| Formula | Space group | Theory | Elastic shear modulus [GPa] | Elastic modulus (E) [GPa] | observed |
|---|---|---|---|---|---|
| Al3 Mg1 Zr5 | P63/mcm, No. 193 | r2SCAN | 63 | 157 | - |
| CdCl2-type NiO2 | - | r2SCAN+U | 44 | 108 | - |
| O28 P1 Sc8 Si7 | Cm, No. 8 | PBEsol | 69 | 181 | - |
| Co5 Os11 | P4/mmm, No. 123 | r2SCAN | 222 | 553 | - |
| ReO3-type UO3 | - | r2SCAN | 66 | 174 | - |
| double perovskite Sr2NiWO6 | I4/m, No. 87 | r2SCAN | 60 | 159 | - |
| Sb16 Te3 | R-3m, No. 166 | r2SCAN+rVV10 | 25 | 63 | - |
| B8 Rh18 Si1 Zn10 | P4/mbm, No. 127 | r2SCAN | 88 | 232 | - |
| Al1 In1 Se2 | I4/mcm, No. 140 | r2SCAN+rVV10 | 27 | 65 | - |
| CdC6H6O6N2·5H2O | C2/c, No. 15 | r2SCAN+rVV10 | 10 | 26 | - |
| CrF3 | R-3c | r2SCAN+rVV10 | 49 | 111 | - |
| MgAuZn2 | Cmcm | r2SCAN | 17 | 47 | - |
| Ba3 Bi4 Li4 | Immm, No. 71 | r2SCAN | 22 | 54 | - |
| BeZnSn2As4 | I-4 | r2SCAN+rVV10 | 41 | 102 | - |
| N1 W2 | P63/mmc, No. 194 | r2SCAN+rVV10 | 143 | 381 | N1 W2 (fcc, Fm-3m): Young's modulus = 388 GPa (N-deficient film, residual compressive stress 1.78 GPa) |
| Zn5Te4Se | P3m1 | r2SCAN+rVV10 | 25 | 65 | - |
| C4 Hf1 Sc5 | C2/m, No. 12 | r2SCAN+rVV10 | 89 | 215 | - |
| Ga2 N1 Ta3 | P4132, No. 213 | PBEsol | 111 | 286 | - |
| orthorhombic ZnSnN2 | Pna21, No. 33 | r2SCAN | 70 | 183 | - |
| Cs1 Se2 Sn1 Te1 | P-1, No. 2 | r2SCAN+rVV10 | 7 | 20 | - |
| S4 Tl4 Zr1 | P-1, No. 2 | r2SCAN+rVV10 | 16 | 41 | - |
| Al7 Cr1 O48 Ta16 | Fmmm, No. 69 | r2SCAN | 128 | 329 | - |
| Co1 Ge2 Mg1 O6 | C2/c, No. 15 | r2SCAN+U | 66 | 170 | - |
| Tl2HgSiSe4 | I-42m | r2SCAN | 11 | 30 | - |